Simulation summary

| Crystal | Symmetry | Case | Method | Result |
|---|---|---|---|---|
| Mg2ZnO3 (100) surface | P21/m | d_slab = 5.1 Å | rigid-ion Morse (force field) | surface energy γ 2.5 J m⁻² |
| CoPtAuCu | Pmm2 | (110) surface, 8.9 Å film | GGA-PBE | electron work function 5.1 eV |